{"compound": "Ru(EtCp)2 adsorbed on hydroxylated α-Al2O3(0001), with 15.3 bridging OH per nm²", "system": "molecular adsorption, coverage 0.73 nm⁻²", "method": "r2SCAN+rVV10", "total Bader charge summed over the adsorbate atoms, net of nuclear charge [e]": 0.00, "E_vac(after adsorption) − E_vac(before adsorption) [eV]": 0.02}
{"compound": "CF4 adsorbed on bare α-quartz SiO2(0001), closed by siloxane bridges", "system": "coverage 0.70 per nm², intact", "method": "r2SCAN+rVV10", "total Bader charge summed over the adsorbate atoms, net of nuclear charge [e]": -0.01, "E_vac(after adsorption) − E_vac(before adsorption) [eV]": 0.00}
{"compound": "NH₂ adsorbate on Rh(111) precovered with acetylacetonate (acac) at an areal density of 1.9 nm⁻²", "system": "1.57 nm² cell, acac: acetylacetonate", "method": "rev-vdW-DF2", "q_Bader(ads) [e]": -0.19, "change in work function due to adsorption [eV]": -0.10, "harmonic ν_max of the adsorbate [cm⁻¹]": 3365}
{"compound": "Ru(CH3CH) adsorbed on Ru(10-15)", "method": "rev-vdW-DF2", "q_Bader(ads) [e]": -0.25, "Δφ on adsorption at 1.35 nm² per adsorbate [eV]": -0.30, "harmonic ν_max of the adsorbate [cm⁻¹]": 2998}
{"compound": "Mo(NMe2)4 adsorbed on amorphous HfO2 with 6.7 OH per nm²", "system": "molecular adsorption, coverage 0.84 nm⁻²", "method": "r2SCAN+rVV10", "remark": "a lower magnetic state wasn't used; one small patch, and a learned potential made the glass; at best metastable, as a reacted form is lower in r2SCAN+rVV10", "total Bader charge summed over the adsorbate atoms, net of nuclear charge [e]": 0.06, "E_vac(after adsorption) − E_vac(before adsorption) [eV]": -0.42}
{"compound": "H2O adsorbed on fluorinated rutile TiO2(110), with 5.2 terminal F and 5.2 bridging F per nm²", "system": "coverage 0.87 per nm², intact", "method": "r2SCAN+rVV10", "remark": "the surface is metastable, as it has a lower form", "total Bader charge summed over the adsorbate atoms, net of nuclear charge [e]": 0.13, "E_vac(after adsorption) − E_vac(before adsorption) [eV]": -0.42}
{"compound": "Mo(HF)NF₄ adsorbate on the mixed molybdenum/nitrogen termination of beta-Mo₂N(001)", "method": "rev-vdW-DF2", "remark": "some starts fell apart, so it may be short-lived", "q_Bader(ads) [e]": -2.32, "Δφ on adsorption at 1.08 nm² per adsorbate [eV]": 0.18, "harmonic ν_max of the adsorbate [cm⁻¹]": 3454}
{"compound": "SiH₂Cl₂ on the bare RuAl(110) surface", "system": "molecular adsorption, coverage 1.00 nm⁻²", "method": "r2SCAN+rVV10", "remark": "at best metastable, as a reacted form is lower in r2SCAN+rVV10", "total Bader charge summed over the adsorbate atoms, net of nuclear charge [e]": -0.03, "adsorbate-induced work function change [eV]": -0.90}
{"compound": "NH₂ on the bare TiN(100) surface", "system": "molecular adsorption, coverage 0.86 nm⁻²", "method": "r2SCAN+rVV10", "total Bader charge summed over the adsorbate atoms, net of nuclear charge [e]": -0.56, "adsorbate-induced work function change [eV]": 0.07, "unsigned net spin moment of the adsorbate by Hirshfeld population analysis [Bohr magnetons]": 0.00}
{"compound": "HF adsorbed on fluorinated β-Ga₂O₃(010) with 2.9 terminal and 8.7 bridging F per nm²", "system": "molecular adsorption, coverage 0.73 nm⁻²", "method": "r2SCAN+rVV10", "remark": "the surface is metastable, as it has a lower form", "total Bader charge summed over the adsorbate atoms, net of nuclear charge [e]": 0.01, "E_vac(after adsorption) − E_vac(before adsorption) [eV]": -0.14}
{"compound": "adsorbed CH₃CH₂CH₂ on the Ru/Si-terminated (110) surface of CsCl-type RuSi", "method": "rev-vdW-DF2", "q_Bader(ads) [e]": -0.18, "Δφ on adsorption at 0.97 nm² per adsorbate [eV]": -0.43, "harmonic ν_max of the adsorbate [cm⁻¹]": 3013}
{"compound": "trisilylamine adsorbed on bare cubic TaN(100), distorted", "system": "coverage 0.65 per nm², intact", "method": "r2SCAN+rVV10", "remark": "the thin slab distorts; the surface is metastable, as it has a lower form; at best metastable, as a reacted form is lower in r2SCAN+rVV10; a bond of the surface opens", "total Bader charge summed over the adsorbate atoms, net of nuclear charge [e]": 0.33, "adsorbate-induced work function change [eV]": 0.16}